First-principles data

Mo1 O9 Te1 W1 (Amm2, No. 38) by PBE -> a-axis lattice constant 3.821 Å, length of lattice vector b 5.401 Å, unit-cell edge length c 16.20 Å, volumetric mass density 5.479 g/cm^3, average nearest-neighbor distance 1.907 Å
iridium palladium silicide (IrPdSi4) (R-3m, No. 166), P = 2 GPa by PBEsol -> atomic volume 15.3 Å³ per atom
indium gallium scandium nitride (In2GaScN4) (I-4, No. 82), (100) plane strained biaxially by +2.4% by PBEsol -> unit-cell edge length c 9.907 Å, volumetric mass density 5.841 g/cm^3, average nearest-neighbor distance 2.037 Å, minimum first-shell coordination distance d_min of In 2.165 Å, longest center-to-vertex distance in the In coordination polyhedron 2.180 Å, lattice strain Δd/d0 of the (100) planes -3.442 %
ordered Mg0.5Zn0.5O (R-3m, No. 166), lattice fixed to that of MgMnO2 by PBE (remark: without LO-TO splitting) -> highest Γ-point phonon frequency 488 1/cm